Simulation summary

1. amorphous WO₃ with 4.1 OH/nm² (model of the native oxide on W), reaction OH* + H2 → H* + H2O, supercell area of 1.46 nm²: r2SCAN+rVV10 (remark: not checked against measurements; one patch of a glass that a learned potential made) overall energy change of reaction from isolated reactants to isolated products 1.24 eV
2. (100) slab in vacuum with 6 cation layers cleaved from bulk θ-Al₂O₃ (space group C2/m), 2 HF adsorbed per side per 33 Å², (2×1) surface unit cell, indices of the 11.8 × 2.9 × 5.6 Å bulk cell: r2SCAN+rVV10 (remark: not checked against measurements; sensitive to the arrangement of H; the k-mesh can miss a band edge) mean ionization potential (IP) of the top and bottom surfaces 7.13 eV, E_vac − E_CBM averaged over both faces 1.62 eV, calculated Eg (counting any surface states) 5.50 eV
3. hydroxylated (-111) surface of monoclinic HfO₂, bearing 2.3 terminal and 2.3 bridging OH groups per square nanometre, reaction O-HfBr3* + H2O → O-HfBr2(OH)* + HBr (co-reactant's ligand exchange; following O-H* + HfBr4 → O-HfBr3* + HBr; the grafted Hf is bonded to two O and one OH of the surface), surface supercell of 1.31 nm²: transition-state theory on HSE06-D3(BJ)//r2SCAN+rVV10 (remark: r2SCAN+rVV10 missed its lab check on barriers; a higher saddle may lie on the way; a lower path may exist; other bonds change too; the barrier may be largely the molecule's release from another site; the products lie above the transition state) log10 of the rate coefficient in s⁻¹ for crossing the barrier out of the adsorbed state at 100 °C -9.0, log10 of the rate coefficient in s⁻¹ for crossing the barrier out of the adsorbed state at 200 °C -4.3, log10 of the rate coefficient in s⁻¹ for crossing the barrier out of the adsorbed state at 300 °C -1.2, log10 of the rate coefficient in s⁻¹ for crossing the barrier out of the adsorbed state at 400 °C 1.0
4. indium gallium oxide (amorphous, 3 In per 1 Ga), O atom (bonded to 3 In and 1 Ga; 3.87 Å from the defect) at interstitial H (charge +1; as a hydroxyl; nearest metals In at 2.6 Å, In at 2.7 Å, In at 2.8 Å, Ga at 2.9 Å and In at 3.5 Å): LAK on r2SCAN geometries (remark: such values missed their lab check; a learned potential made the glass) ¹⁷O C_Q -2.80 MHz
5. a-TiO₂ with an OH site density of 4.1 sites/nm², MoO2Cl2 adsorbed on a full inhibitor layer of butanethiol (bound by BuSH + OH* → C4H9S* + H2O; 2.7 per nm²), supercell area of 1.46 nm²: transition-state theory on optB88-vdW//r2SCAN+rVV10 (remark: not checked against measurements; one patch of a glass that a learned potential made; with estimated vibrations) activation energy for molecular desorption from the Arrhenius equation at 400 °C 1.30 eV, log10 of the molecular desorption rate constant in s⁻¹ at 250 °C 5.3, log10 of the molecular desorption rate constant in s⁻¹ at 400 °C 8.1, log10 of the molecular desorption rate constant in s⁻¹ at 550 °C 9.9
6. formation of cyclo[CH(SiCl)CHCHCHCH]* and Cl* from cyclo[CH(SiCl₂)CHCHCHCH]* on the NiSi(111) facet with Ni/Si termination: RPBE//rev-vdW-DF2 (remark: not checked against measurements) reaction energy with each species adsorbed separately -0.38 eV
7. formation of Sn(OH)₃(NH₂) and Sn(OH)₄ from H₂O and Sn(OH)₃(NHSn(OH)₃) in an aqueous medium, 1 M in pure H2O, no dissociation, no explicit solvent waters: ωB97M-V/C-PCM//B3LYP-D4 (remark: checked against only a few measurements) change in Gibbs energy on reaction at 25 °C -18.8 kJ/mol
8. reaction Ir(CH2CHCH2)3(g) + 21/2 O2(g) → Ir(s) + 9 CO2(g) + 9/2 H2(g) + 3 H2O(g): rev-vdW-DF2 (remark: this method missed its lab check, putting depositions too far uphill) electronic energy change of the reaction, ΔE -43.84 eV, ΔG at 200 °C with each gas at 1 bar -47.05 eV, ΔG at 300 °C with each gas at 1 bar -47.62 eV, ΔG at 400 °C with each gas at 1 bar -48.20 eV
9. a C dangling bond (backed by three Si) near the interface of Al2O3 on 4H-SiC(0001), 1.0 Å into the 4H-SiC from interface 2, the C face, (000-1), of 4H-SiC against Al2O3, total charge 0, reaction: among the atoms of C• + H2, a step that breaks C-H and Al-H and forms C-H, Al-H and Al-H: r2SCAN+rVV10 + transition-state theory with a kT/h prefactor (remark: one path at one site in one model; a more direct path may be much lower; an end point may not be fully relaxed; more than one step, with one saddle converged; the same calculation in HSE06 missed its lab check) log10 of the backward rate constant in s⁻¹, including ZPE correction, at 125 °C 3.5, log10 of the backward rate constant in s⁻¹, including ZPE correction, at 400 °C 7.6
10. gas-phase reaction OsCp2 + NH3 → OsCp(NH2) + CpH: transition-state theory on ωB97M(2)//PBE0-D3(BJ) (remark: not checked against measurements; the saddle lies below the separated products; the barrier from the reactants' complex may be much higher) log10 of the effective first-order rate constant in s⁻¹ for 100 Pa of coreactant at 200 °C -24.7, log10 of the effective first-order rate constant in s⁻¹ for 100 Pa of coreactant at 300 °C -18.5, log10 of the effective first-order rate constant in s⁻¹ for 100 Pa of coreactant at 400 °C -14.3
11. alpha-Ti, diffusion of titanium-site magnesium via titanium vacancies, path: the lowest for long-range travel within one plane: GGA-PBEsol (remark: a rival form or path lies close; this method missed its lab check) migration energy Em at ΔV/V0 = -1.5% (hydrostatic) 0.540 eV, migration energy Em at ΔV/V0 = +1.5% (hydrostatic) 0.582 eV, diffusion barrier at -2% equibiaxial strain in the (001) plane 0.487 eV, diffusion barrier at +2% equibiaxial strain in the (001) plane 0.591 eV, activation energy for migration in the most favorable orientation, uniaxially stressed along [100] to -1% strain 0.485 eV
12. pristine copper (111) substrate, C atom (in C2H6N; bonded to 3 H and N; one of 2 alike) of the adsorbed product of the step SiMe3* → SiMe2* + Me* (earlier: SiMe3(NMe2) dissociates at its bond to NMe2), θ = 1.14 nm⁻²: r2SCAN+rVV10 (remark: the product may have lower forms) d(C–H) 1.10 Å, d(C–N) 1.46 Å, height along the surface normal, measured from the adsorbate-free slab's topmost heavy atom 2.6 Å
13. substitutional Nb at the W site in a freestanding 2H-WSe₂ monolayer under a compressive biaxial strain of 2%: rev-vdW-DF2 (remark: depends on the cell's size; a carrier spreads over the cell; such values missed their lab check) (0/-) thermodynamic transition level above the valence band edge 0.43 eV, (0/-) thermodynamic transition level below the conduction band edge 1.11 eV, charge-state transition energy E(0/-1) on the absolute vacuum scale -4.80 eV
14. amorphous In-Ga-Zn oxide (In:Ga:Zn = 1:1:2), O atom (bonded to 2 In, 1 Ga and 1 Zn; 3.72 Å from the defect) at interstitial H (charge -1; as a hydroxyl; nearest metals Ga at 2.3 Å, Zn at 2.4 Å, Zn at 2.5 Å, Ga at 2.6 Å and In at 2.8 Å): r²SCAN (remark: not checked against measurements; a learned potential made the glass; metals trap two of the electrons, and in HSE06 such forms are almost never as stable as charge +1; includes a lasting rearrangement of the glass; without the cell's charged background, about 0.2 eV higher per unit of positive charge; with the core hole its sign may differ) initial-state oxygen 1s core-electron binding energy minus its mean value in the film without defects -0.09 eV, initial-state oxygen 1s core-electron binding energy minus that of the same atom without the defect -0.16 eV
15. reaction Cu(hfac)2* → Cu(CF3C(O)CC(CF3)O)(hfac)* + H* on Al-terminated θ-CuAl2(001) precovered with 2.7 CH3 per nm², 1.83 nm² cell, hfac: hexafluoroacetylacetonate: harmonic transition-state theory on r2SCAN+rVV10//rev-vdW-DF2 (remark: the same calculation in rev-vdW-DF2 missed its lab check on clean surfaces' barriers; the surface itself rearranges; it may split as it lands; the barrier may be too high, as the path starts above the reactants' lowest state; may be too fast, as any rise to the separated fragments isn't counted) decadic logarithm of the forward rate coefficient in s⁻¹ at 200 °C -17.8, decadic logarithm of the forward rate coefficient in s⁻¹ at 300 °C -12.4, decadic logarithm of the forward rate coefficient in s⁻¹ at 400 °C -8.5
16. gas-phase reaction Ru(C2H5)Cp(CO)2 + SiH(OSiH3)3 → Ru(Si(OSiH3)3)Cp(CO)2 + C2H6, second reactant: a molecular model of a hydride; surface modeled: silica: ωB97X-D3(BJ) 298 K reaction entropy at 1 bar -34.7 J/(mol K), ΔZPE_rxn 3.6 kJ/mol
17. amorphous SiO₂ surface bearing 4.1 OH groups per nm², reaction O-H* + HfCl4 → O-HfCl3* + HCl (first ligand exchange), surface supercell of 1.45 nm²: HSE06-D3(BJ)//r2SCAN+rVV10 (remark: not checked against measurements; one patch of a glass that a learned potential made; the reference surface relaxed to a lower form) adsorption energy before reaction, E(adsorbed) − E(separated) -1.34 eV, reaction energy after desorption of the gaseous product, relative to the separated reactants -0.58 eV, pre-desorption reaction energy, from separated reactants to adsorbed products -0.91 eV, desorption energy of the volatile product 0.33 eV
18. elementary step NCCN* → 2CN* on the Rh(111) surface: rev-vdW-DF2 length of the breaking C-C bond at the TS 1.95 Å, ν_imag of the transition state (magnitude, slab frozen) 469 cm⁻¹, Q_ads^TS (Bader, net) -0.99 e, ΔE_ZPE‡ for the forward reaction -0.10 eV
19. SiO₂/Ge(001), model's only Si atom bonded to two O, one Ge and one H in the Ge in a stack: PBEsol on HSE06 geometries (remark: atoms' shifts narrowly missed their lab check; one small model of the interface; the frozen core made Si's shifts 12% too large in test molecules; includes this model's interface dipole) initial-state Si 2p BE shift vs. the mean BE inside a-SiO₂ -0.39 eV
20. Si(100)-(2×1) with H-Si-Si-H surface dimers (one H per dimer atom), Hf(NO3)4 adsorbed, supercell area of 1.18 nm²: HSE06-D3(BJ)//r2SCAN+rVV10 (remark: not checked against measurements; a lower, reacted state exists) energy of molecular adsorption, with negative values meaning bound -0.57 eV
21. the reaction CH3N(CH)NH* → CH3N(CH)N* + H* on Pt(111): optB88-vdW//rev-vdW-DF2 (remark: the same calculation in rev-vdW-DF2 missed its lab check) intrinsic activation energy of the surface step, from the adsorbed reactant 0.93 eV
22. substitutional Ta on the Ni site 0.7 Å below the Ni-terminated δ-Ni₂Si(100) surface, cell edges b₀ < a₀ < c₀: rev-vdW-DF2 (remark: this method missed its lab check on pure metals; a host atom moved far off its site; reference state: a whole plane shifted sideways, so it may depend on the slab's size) E_segr from a like site at 3.8 Å depth to this site (negative if exothermic) 0.08 eV
23. Ti-substituted Pca2₁ HfO₂, 6.25% of cation sites, Hf₃₀Ti₂O₆₄ SQS (one configuration), (111) film, in-plane strain +2% biaxial, single domain, long axis labelled 1, polarization axis labelled 3 with its sense taken from the fluorite parent: DFT-LDA (remark: not checked against measurements) effective piezoelectric coefficient d33,f of a clamped film along the film normal -0.22 pm/V
24. gallium zinc oxide (amorphous, 1 Ga per 2 Zn), interstitial H (charge 0; with a neutral H atom or a hole on O): r²SCAN (remark: not checked against measurements; a learned potential made the glass; such forms are almost never the stable ones; some sites aren't minima in HSE06; some sites ionize in HSE06) standard deviation of the full EPR spectrum due to In, Ga and H hyperfine coupling, averaged over 8 sites 12.5 mT, total In, Ga and H hyperfine broadening of the ESR signal (1σ), lowest of 8 sites 5.2 mT, maximum standard deviation of the full EPR spectrum due to In, Ga and H hyperfine coupling among 8 sites 18.0 mT, 1σ spread of ΔB_rms for the full ESR pattern from In, Ga and H hyperfine splittings (8 sites) 4.2 mT